DFT results

loss of neutral CO from Co(CO)₂(NO)(PH₃)⁻ to form Co(CO)(NO)(PH₃)⁻ in the gas phase; ωB97M-V//ωB97X-D3(BJ) (remark: not checked against measurements; spin-contaminated); dissociation energy D_0: 0.99 eV
gas-phase dissociation Ni(EtCp)H⁻ → Ni(EtCp) + H⁻; ωB97M-V//ωB97X-D3(BJ) (remark: not checked against measurements; the double hybrid and the other functionals disagree); dissociation energy D_0: 3.31 eV
removal of one neutral iodine atom from CH₂I⁺ in vacuum to leave CH₂⁺; ωB97M-V//ωB97X-D3(BJ) (remark: not checked against measurements); dissociation energy D_0: 4.66 eV
gas-phase dissociation AsH2(NEt2)⁻ → AsH(NEt2) + H⁻; ωB97M-V//ωB97X-D3(BJ) (remark: not checked against measurements; the ion is at best metastable); dissociation energy D_0: 1.41 eV
the gas-phase dissociation RhF3⁻ → RhF2⁻ + F; ωB97M-V//ωB97X-D3(BJ) (remark: not checked against measurements; a ground state's spin is unsure); dissociation energy D_0: 3.61 eV
gas-phase fragmentation of the NiI(NH₂)⁻ anion to Ni(NH₂)⁻ and atomic iodine; ωB97M-V//ωB97X-D3(BJ) (remark: not checked against measurements; a ground state's spin is unsure); dissociation energy D_0: 4.43 eV
removal of one neutral fluorine atom from SnF₃(NH₂)⁺ in vacuum to leave SnF₂(NH₂)⁺; ωB97M-V//ωB97X-D3(BJ) (remark: not checked against measurements; a structure keeps a stray imaginary mode); dissociation energy D_0: 2.93 eV
removal of one neutral bromine atom from RhBr₄⁺ in vacuum to leave RhBr₃⁺; ωB97M-V//ωB97X-D3(BJ) (remark: not checked against measurements; a ground state's spin is unsure); dissociation energy D_0: 1.74 eV